{"compound": "La2ZnGa3Al4", "space_group": "P-4m2, no. 115", "method": "vdW-DF3-opt1", "cell volume per atom [A^3/atom]": 19.9}
{"compound": "NaRbTe", "space_group": "F-43m, no. 216", "method": "RS-DDH", "calculated band gap [eV]": 3.33}
{"compound": "Ga4AlNSb4", "space_group": "R3m, no. 160", "method": "GGA-PBEsol", "electronic DOS in a window of about ±0.2 eV centered on the Fermi energy [states/eV per atom]": 0.146}
{"compound": "marcasite-type RuN2", "system": "+4.5% uniaxial strain along [001]", "method": "HSE", "electronic DOS in a window of about ±0.2 eV centered on the Fermi energy [states/eV per atom]": 0.194, "E(ε) − E(0) [meV/atom]": 18.34, "σ (uniaxial, tension positive) [GPa]": 15.28}
{"compound": "double perovskite NaLa2TaO6", "system": "+3% uniaxial strain along [100], other dimensions held", "method": "r²SCAN", "minimum optical phonon frequency ω_min at the Γ point (imaginary modes negative) [cm^-1]": 54.93, "mean clamped-ion dielectric constant": 4.173, "mean long-wavelength refractive index": 2.043}
{"compound": "Al2ZrO5", "space_group": "Cmcm, no. 63", "method": "MACE-MPA-0 (machine-learned potential)", "cell volume per atom [A^3/atom]": 11.6}
{"compound": "SrGaN", "space_group": "P4/nmm", "method": "HSE", "formation energy from the elements [eV/atom]": -0.57}
{"compound": "Cs4KCuO2Te", "space_group": "P4/mmm, no. 123", "system": "on the lattice of Cs4KCuO2Se", "method": "r2SCANh", "calculated band gap [eV]": 1.80}
{"compound": "NaPS2", "space_group": "C2/c", "method": "PET-MAD-S 1.6 (machine-learned potential)", "minimum optical phonon frequency ω_min at the Γ point (imaginary modes negative) [cm^-1]": -100.8}
{"compound": "Zr3Ga", "space_group": "Pm-3n, no. 223", "method": "GGA-PBEsol", "minimum optical phonon frequency ω_min at the Γ point (imaginary modes negative) [cm^-1]": 117.9, "λe-ph": 0.628, "electronic mean free path ℓ at 300 K [nm]": 2.644}
{"compound": "LaPd4Cu", "space_group": "Cmmm, no. 65", "method": "GGA-PBEsol", "formation energy from the elements [eV/atom]": -0.55}
{"compound": "Zr4NbV3W4", "space_group": "P2/m, no. 10", "method": "PET-OMAD-S (machine-learned potential)", "polycrystalline transverse sound velocity [km/s]": 1.961, "Debye temperature (elastic) [K]": 254.1}